First-principles data

HSE06+D3 run on SeF6 (#229), at 8 GPa finished: volume = 12.3 Å³ per atom
RPA@r2SCAN run on ScGa2AlN4 (#10) (remark: doubtful: it includes the strain energy of another functional's geometry) finished: energy of formation = -0.90 eV per atom
GW (G0W0 from HSE06) run on CdAl2Te4 (P-42m), on the lattice of ZnAl2Te4 finished: theoretical smallest direct gap = 2.588 eV
PET-OMAD-S (machine-learned potential) run on MgZr2Rh (P4mm) finished: shear modulus (Hill average) = 46.39 GPa, Young's modulus (Hill average) = 118.5 GPa, elastic constant C11 = 155.3 GPa, elastic constant C12 = 72.84 GPa, elastic constant C13 = 62.14 GPa, elastic constant C33 = 109.5 GPa
revTPSS run on Sc2Se (#164) finished: volume = 22.5 Å³ per atom
rVV10 run on Ag2Bi2O2SSe (#99) finished: theoretical band gap = 0.43 eV
DFT (PBEsol) run on ordered AlAs0.4Sb0.6 (#166), -1% biaxial strain parallel to (11-20) finished: density of states within about 0.2 eV of the Fermi level = 0.412 states/eV per atom, energy relative to the unstrained cell = 1.481 meV/atom, mean in-plane stress, positive in tension = -1.187 GPa
DFT (PBEsol) run on Mg2Hg2SSe3 (#156) finished: bulk modulus = 51 GPa
DFT (r2SCAN) run on BaTl2Te4 (Cccm) finished: theoretical smallest direct gap = 0.502 eV
hybrid DFT (HSE06) run on ordered Sn0.2Si0.4Ge0.4 (#8) finished: theoretical band gap = 0.76 eV
DFT (PBEsol) run on RbAu3Si (#160), +1.5% biaxial strain parallel to (11-20) finished: lowest optical phonon at the zone centre (negative if imaginary) = 12.47 cm⁻¹
hybrid DFT (HSE06) run on TiMnAlGa (#139) (remark: doubtful: the cells may be in different spin or electronic states, so their differences needn't come from the stated change) finished: density of states within about 0.4 eV of the Fermi level = 0.388 states/eV per atom, spin polarisation near the Fermi level = -16.26 %, energy of mixing from TiMnAl2 and TiMnGa2 in the P4/mmm structure = -3.741 meV/atom